DFT results

A (10-11) slab of Cs6Ba2CaI12 in R-3 was studied in r²SCAN, where its surface energy equals 0.11 J/m².

BeSi2Sb2 in I-4 was studied in r2SCAN+rVV10, where its theoretical band gap equals 0.46 eV.